Computed values

With PBEsol, we obtain for orthorhombic Mg2Pt3Al in Cmmm, orthorhombic a bulk modulus B0 of 154 GPa.
Calculations on trigonal PtNi5 in P-3m1, trigonal with PBEsol+DMFT yield a largest persistent d-electron local moment in the paramagnet of 0.406 Bohr magnetons, a largest equal-time local magnetic moment of any d shell of 1.054 Bohr magnetons and a m*/m_band of 2.470.
With PBEsol+D3, we obtain for triclinic CuAg3Zn2Sn2S8 in P1, triclinic (remark: doubtful: it includes the strain energy of another functional's geometry) a Cu2ZnSnS4–Ag2ZnSnS4 mixing energy (Pmc21 endmembers as reference) of -0.541 meV per atom.
With r2SCAN, we obtain for trigonal Ti6Ta2Mo in P-3, trigonal a mean density of states in a window of roughly ±0.2 eV centred on EF of 0.995 states/eV per atom.
With r2SCAN, we obtain for Sb substituting for Bi in SrAgBiSe3 in P21/m (1 in 4) a unit-cell parameter a of 8.610 Å, a unit cell dimension b of 4.221 Å, a length of lattice vector c of 9.298 Å, a mean dopant–neighbour distance over the 6 closest atoms of 2.919 Å and a lattice volume change on a per-atom basis of -0.672 %.
With HISS, we obtain for a sheet of Bi2SSe2 (remark: doubtful) an E_vac − E_VBM of 7.1 eV.
Calculations on a nanosheet of orthorhombic Mo2SSe3 in Pmc2_1, orthorhombic (2 layers) with HSE06+D3 yield a cleavage energy of 0.4 J/m^2.
Calculations on Y-site La (LaY) (next to 3 Ge and 3 Te) in rhombohedral Y8PtGe3Te4 in R-3m, rhombohedral (1 in 16) with r2SCAN yield a mean density of states in a window of roughly ±0.4 eV centred on EF of 0.415 states/eV per atom.
Calculations on hexagonal NaIBr2(11-20) surface in P6_3/mmc, hexagonal (6.9 Å film) with LDA yield an electron affinity χ of 4.6 eV.
With r2SCAN, we obtain for a neutral interstitial H atom (H_i) in cubic Cs3SO4F in P-43m, cubic (36-atom cell) a total magnetization of the cell of 1 Bohr magnetons.
With HSE06, we obtain for hexagonal Sc4SnC2Se in P-6m2, hexagonal a mean density of states in a window of roughly ±0.2 eV centred on EF of 0.172 states/eV per atom.
With PBEsol, we obtain for Sb substituting for Si (4-fold site) in Sr2Pd4ZnSi3 in P-4m2 (1 in 12) a mean density of states in a window of roughly ±0.4 eV centred on EF of 0.492 states/eV per atom.
With PBEsol, we obtain for Al-site Ga (GaAl) in cubic IrCuAl2 in Fm-3m, cubic (1 in 16) a mean density of states in a window of roughly ±0.4 eV centred on EF of 0.375 states/eV per atom.
With rSCAN, we obtain for the (010) surface of CrAs2 in Cmc21 (22.7 Å film) (remark: doubtful: it includes the strain energy of another functional's geometry) a surface energy σ of 0.9 J/m^2.
With SevenNet-l3i5 (machine-learned potential), we obtain for tetragonal HfZrO4 in I4_1/a, tetragonal an average volume per atom of 12 Å³ per atom.
With TM, we obtain for hexagonal Mg3Ir2CuIn3 in P-62m, hexagonal a mean density of states in a window of roughly ±0.4 eV centred on EF of 0.409 states/eV per atom.
With rev-vdW-DF2, we obtain for a neutral interstitial N atom (N_i) in monoclinic TiAl7 in P2/m, monoclinic (32-atom cell) a mean density of states in a window of roughly ±0.4 eV centred on EF of 0.477 states/eV per atom.
Calculations on a film, in (110) orientation, of CaZnIn4 (about 13 Å thick (on the ordered crystal's own axes), with Sr for the outermost Ca) with GAM yield a work function φ of 3.3 eV.
Calculations on Os-site Ir (IrOs) in monoclinic OsHCl6 in C2/m, monoclinic (1 in 4) with SCAN+rVV10 (remark: doubtful: it includes the strain energy of another functional's geometry) yield a substitution energy E_sub of 0.5 eV.
With PBEsol, we obtain for tetragonal ScNiCu(110) surface in I4mm, tetragonal (6.8 Å film) a mean density of states in a window of roughly ±0.2 eV centred on EF of 0.696 states/eV per atom.
With HSE06, we obtain for orthorhombic YSc2N3(100) surface in Cmcm, orthorhombic (17.1 Å film) a calculated min. direct gap of 1.741 eV.
With PBEsol, we obtain for the (001) surface of Ca2AgN in Cmcm (9.8 Å film) a surface energy σ of 0.7 J/m^2.
With HSEsol, we obtain for monoclinic Pt2Pd8Bi(100) surface in C2/m, monoclinic (20.7 Å film) a work function φ of 5.3 eV.
With SevenNet-0 (machine-learned potential), we obtain for monoclinic Bi4SeTe5(010) surface in C2/m, monoclinic (4.3 Å film) a surface energy σ of 0.2 J/m^2.